First-principles data

Calculations on an O-O dimer formed by self-trapped holes (peroxide, defect charge +2) in a-InGaZnO4 prepared at a cooling rate of 3 K/ps (charge +2, as a peroxide ion, with O bonded to Zn at 2.23 Å, In at 2.26 Å, In at 2.30 Å, and O bonded to Ga at 1.97 Å, Zn at 2.12 Å, Zn at 2.41 Å) with r²SCAN (remark: a learned potential made the glass) yield a d(O–O) of 1.498 Å, a highest harmonic vibrational frequency of the defect atoms (host fixed) of 824 1/cm and an average partial charge of that oxygen from Bader analysis of -0.70 e.

Calculations on interstitial O in amorphous In-Ga-Zn oxide (In:Ga:Zn = 2:3:1) (charge 0, as a peroxide ion, with O bonded to Ga at 1.89 Å, In at 2.37 Å, and O bonded to Ga at 1.94 Å, In at 2.20 Å) with r²SCAN (remark: a learned potential made the glass) yield a d(O–O) of 1.480 Å, a highest harmonic vibrational frequency of the defect atoms (host fixed) of 889 1/cm and an average partial charge of that oxygen from Bader analysis of -0.71 e.

Calculations on an interstitial O2 molecule in amorphous Ga-Zn oxide (Ga:Zn = 1:1) (charge -2, as a peroxide ion, with O bonded to Ga at 1.95 Å, Zn at 2.24 Å, and O bonded to Ga at 1.98 Å, Zn at 2.13 Å) with r²SCAN (remark: a learned potential made the glass) yield a d(O–O) of 1.479 Å, a highest harmonic vibrational frequency of the defect atoms (host fixed) of 874 1/cm and an average partial charge of that oxygen from Bader analysis of -0.71 e.

Calculations on amorphous indium zinc oxide (In:Zn = 2:1 in atomic ratio) with interstitial oxygen (charge 0, as a peroxide ion, with O bonded to Zn at 2.03 Å, In at 2.18 Å, Zn at 2.44 Å, and O bonded to Zn at 2.09 Å, In at 2.28 Å, In at 2.56 Å) with r²SCAN (remark: a learned potential made the glass) yield a d(O–O) of 1.504 Å, a highest harmonic vibrational frequency of the defect atoms (host fixed) of 828 1/cm and an average partial charge of that oxygen from Bader analysis of -0.71 e.

Calculations on an interstitial O2 molecule in amorphous In-Ga oxide (In:Ga = 1:2) (charge -1, as a superoxide ion, with O bonded to no metal, and O bonded to Ga at 2.02 Å) with r²SCAN (remark: a learned potential made the glass) yield a d(O–O) of 1.322 Å, a highest harmonic vibrational frequency of the defect atoms (host fixed) of 1172 1/cm and an average partial charge of that oxygen from Bader analysis of -0.41 e.

Calculations on the O2 interstitial in amorphous Ga2O3 (charge -1, as a superoxide ion, with O bonded to no metal, and O bonded to Ga at 2.09 Å, Ga at 2.26 Å) with r²SCAN (remark: a learned potential made the glass) yield a d(O–O) of 1.327 Å, a highest harmonic vibrational frequency of the defect atoms (host fixed) of 1163 1/cm and an average partial charge of that oxygen from Bader analysis of -0.39 e.

With r²SCAN, we obtain for amorphous indium gallium zinc oxide (In:Ga:Zn = 5:1:6 in atomic ratio) with interstitial oxygen (charge 0, as a peroxide ion, with O bonded to Zn at 2.15 Å, In at 2.26 Å, Zn at 2.45 Å, and O bonded to Zn at 2.01 Å, In at 2.23 Å, Ga at 2.32 Å) (remark: a learned potential made the glass) a d(O–O) of 1.493 Å, a highest harmonic vibrational frequency of the defect atoms (host fixed) of 865 1/cm and an average partial charge of that oxygen from Bader analysis of -0.73 e.

Calculations on interstitial O in amorphous In-Ga oxide (In:Ga = 1:5) (charge 0, as a peroxide ion, with O bonded to Ga at 1.88 Å, In at 2.13 Å, and O bonded to Ga at 1.86 Å) with r²SCAN (remark: a learned potential made the glass) yield a d(O–O) of 1.467 Å, a highest harmonic vibrational frequency of the defect atoms (host fixed) of 936 1/cm and an average partial charge of that oxygen from Bader analysis of -0.70 e.

Calculations on amorphous indium zinc oxide (In:Zn = 5:1 in atomic ratio) with interstitial oxygen (charge 0, as a peroxide ion, with O bonded to In at 2.24 Å, In at 2.26 Å, In at 2.48 Å, and O bonded to Zn at 1.99 Å, In at 2.16 Å, In at 2.47 Å) with r²SCAN (remark: a learned potential made the glass) yield a d(O–O) of 1.490 Å, a highest harmonic vibrational frequency of the defect atoms (host fixed) of 882 1/cm and an average partial charge of that oxygen from Bader analysis of -0.71 e.

With r²SCAN, we obtain for interstitial O in amorphous Ga-Zn oxide (Ga:Zn = 5:1) (charge 0, as a peroxide ion, with O bonded to Ga at 1.84 Å, and O bonded to Ga at 1.87 Å, Ga at 1.93 Å) (remark: a learned potential made the glass) a d(O–O) of 1.486 Å, a highest harmonic vibrational frequency of the defect atoms (host fixed) of 901 1/cm and an average partial charge of that oxygen from Bader analysis of -0.70 e.

Calculations on interstitial O in amorphous In-Zn oxide (In:Zn = 1:5) (charge 0, as a peroxide ion, with O bonded to In at 2.13 Å, In at 2.44 Å, and O bonded to Zn at 1.97 Å, Zn at 2.07 Å, In at 2.22 Å) with r²SCAN (remark: a learned potential made the glass) yield a d(O–O) of 1.506 Å, a highest harmonic vibrational frequency of the defect atoms (host fixed) of 842 1/cm and an average partial charge of that oxygen from Bader analysis of -0.71 e.

With r²SCAN, we obtain for interstitial O in amorphous In-Ga-Zn oxide (In:Ga:Zn = 5:1:3) (charge 0, as a peroxide ion, with O bonded to In at 2.15 Å, In at 2.15 Å, Ga at 2.33 Å, and O bonded to Ga at 1.91 Å, In at 2.51 Å) (remark: a learned potential made the glass) a d(O–O) of 1.492 Å, a highest harmonic vibrational frequency of the defect atoms (host fixed) of 870 1/cm and an average partial charge of that oxygen from Bader analysis of -0.71 e.